[LDA] zinc-blende SnC [F-43m]: orientationally averaged effective hole mass (harmonic average) = 0.184 mₑ
[LDA] trigonal YAlN2 [P3m1], +1.5% biaxial strain in the (0001) plane (remark: doubtful): orientationally averaged effective hole mass (harmonic average) = 2.114 mₑ
[SCAN] alpha-GeTe [R3m], +1.6% biaxial strain in the (0001) plane (remark: doubtful): orientationally averaged effective hole mass (harmonic average) = 0.063 mₑ; vs experimental value: GeTe (R3m): hole mass 0.3 m_e (2e+20 carriers per cm³, density-of-states)
[PBEsol] hexagonal La2O2S [P-3m1]: orientationally averaged effective hole mass (harmonic average) = 1.556 mₑ
[r²SCAN] B1 CsF, -1% biaxial strain in the (001) plane: orientationally averaged effective hole mass (harmonic average) = 1.867 mₑ, strain energy E_s = 1.405 meV atom⁻¹, average in-plane normal stress (+ tensile, − compressive) = -0.641 GPa
[SCAN] trigonal GeSi3 [P3m1], -1% uniaxial strain along [0001]: orientationally averaged effective hole mass (harmonic average) = 0.220 mₑ, strain energy E_s = 1.412 meV atom⁻¹, σ (uniaxial, tension positive) = -2.122 GPa
[PBE] MgZn2S2Te [P3m1]: orientationally averaged effective hole mass (harmonic average) = 0.274 mₑ
[PBE] GaAs, -1.5% biaxial strain in the (111) plane (remark: doubtful: the gap is so narrow that the bands may be inverted): orientationally averaged effective hole mass (harmonic average) = 0.047 mₑ; vs experimental value: unstrained GaAs (F-43m): hole mass 0.45 m_e (valence band mass)